DFT results

According to r²SCAN, a Be substitutional on Ni (site 1 of 2) in alpha-NiMoO4 (1 in 4) has a substitution energy of -2.53 eV. According to PET-OMAD-S (machine-learned potential), a neutral vacant Mo site (10-fold site) in Mo3Si4 in I4/mmm, No. 139 (35-atom cell, Si-rich) has an energy of formation of 2.73 eV. At the PBEsol level, a Cl substitutional on O (site 4 of 4) in Na4CoO4 in P-1, No. 2 (1 in 16) (remark: not the ground state) shows a substitution energy of 0.37 eV. According to LDA, the (110) surface of Ca3Pd2Ag in P4/mmm (10.0 Å film) has a D(E) averaged from about 0.2 eV below to about 0.2 eV above EF of 0.316 states/eV per atom. At the r2SCAN+D4 level, a sheet of AgNCO in P21/m, No. 11 (2 layers) shows a conduction band minimum below the vacuum level of 4.31 eV. At the r²SCAN level, a (10-10) film of Zr3CoNi2Al3 (about 12 Å thick (on the ordered crystal's own axes), with Fe for the outermost Ni) (remark: doubtful) shows a net magnetic moment μ of 0.02 μB/atom. At the r²SCAN level, Au5Ga2Pb2 in C2/m, No. 12 shows a K0 of 77 GPa. At the HSE06 level, the (10-10) facet of ScIrGa in P-62m, No. 189 (6.1 Å film) (remark: doubtful: it includes the strain energy of another functional's geometry) shows a surface energy of 1.67 J/m^2. According to PBEsol, a (100) film of Ba2CdB2O6 (about 8 Å thick) has an ionisation energy of 4.25 eV. At the optB88-vdW level, a neutral Ga vacancy (site 5 of 8) in Ga8TeSe5S2 in Pm (32-atom cell, from the pure elements) (remark: doubtful: it includes the strain energy of another functional's geometry) shows an energy of formation of 2.39 eV. According to LDA, a neutral vacant As site (site 3 of 4) in Zr7As4 in P-1, No. 2 (44-atom cell, Zr-rich) (remark: doubtful: it includes the strain energy of another functional's geometry) has an energy of formation of 1.85 eV. At the PBEsol level, Ca5LaN4 in C2/m, No. 12 shows a D(E) averaged from about 0.2 eV below to about 0.2 eV above EF of 0.238 states/eV per atom, a G_VRH of 35.67 GPa, a modulus of elasticity (Hill average) of 89.30 GPa, a Poisson's ratio (Voigt–Reuss–Hill average) of 0.252, an isotropic aggregate VP of 5.720 km s⁻¹ and a shear sound speed (polycrystalline) of 3.294 km s⁻¹.